Simulation summary

HSE06 hybrid DFT gives In13P11S3 (Cc) a calculated band gap Eg of 1.5 eV.
HSE06 hybrid DFT gives BaYNiO4 (Pnma) a largest site-resolved magnetic moment of 0.83 μ_B, a magnetization of 0.00 T and an E(lowest non-FM order) − E(FM) of -2 meV per magnetic atom.
r2SCAN meta-GGA gives Mn4AsPo2 (I4/mmm) a calculated band gap Eg of 0.0 eV.
r²SCAN+rVV10 gives Ag2Pt3S4 (P21/c) a calculated band gap Eg of 0.8 eV.